NiClBr, 2D sheet, 180°-twisted bilayer, Cl-on-Ni stacking by DFT (LDA) (remark: doubtful) → electron affinity χ 5.3 eV
TiMoGe2 (P-6m2) by DFT-PBE → calculated VBM–CBM gap 0.0 eV